## Y-Ni-Cu compound YNiCu4 in P-6m2, no. 187
DFT-r2SCAN results
Re(ε) at 633 nm: -6.5
absorptive part ε2 of the complex permittivity for 633 nm light: 16

## Y-Rh-Zn compound Y5Rh6Zn in Immm, no. 71
DFT-r2SCAN results
Re(ε) at 633 nm: -4.3
absorptive part ε2 of the complex permittivity for 633 nm light: 12

## CaMgAu2Zn2 in P-3m1
DFT-r2SCAN results
Re(ε) at 633 nm: -12
absorptive part ε2 of the complex permittivity for 633 nm light: 12

## Y-Ir-Sn compound Y2IrSn in P2_1/m, no. 11
DFT-r2SCAN results
Re(ε) at 633 nm: -1.7
absorptive part ε2 of the complex permittivity for 633 nm light: 16

## YCoAl3 in Pnma
DFT-r2SCAN results
Re(ε) at 633 nm: 4.8
absorptive part ε2 of the complex permittivity for 633 nm light: 13

## Ta-Mo compound TaMo in Cmmm, no. 65
DFT-r2SCAN results
Re(ε) at 633 nm: -2.8
absorptive part ε2 of the complex permittivity for 633 nm light: 25

## silver fluoride (AgF) in P2_1/m, no. 11
DFT-r2SCAN results
Re(ε) at 633 nm: 5.3
absorptive part ε2 of the complex permittivity for 633 nm light: 1.5

## neodymium ruthenium germanide (NdRu2Ge2) in I4/mmm, no. 139
DFT-r2SCAN results
Re(ε) at 633 nm: 4.5
absorptive part ε2 of the complex permittivity for 633 nm light: 17

## Mn-Ni compound MnNi3 in P6_3/mmc, no. 194
DFT-r2SCAN results
Re(ε) at 633 nm: -2.1
absorptive part ε2 of the complex permittivity for 633 nm light: 25

## Y2NiGe6 in Amm2
DFT-r2SCAN results
Re(ε) at 633 nm: -0.72
absorptive part ε2 of the complex permittivity for 633 nm light: 23

## Ti-Au-Zn compound TiAu2Zn2 in Cmcm, no. 63
DFT-r2SCAN results
Re(ε) at 633 nm: 0.64
absorptive part ε2 of the complex permittivity for 633 nm light: 19

## La-Mg-In compound LaMg11In in C2/m, no. 12
DFT-r2SCAN results
Re(ε) at 633 nm: -22
absorptive part ε2 of the complex permittivity for 633 nm light: 21